BaSr7Pb16 (Pm) | PET-OMat-S (machine-learned potential) | volume: 35 Å³ per atom
La2CoSn (R3m) | LDA | volume: 24 Å³ per atom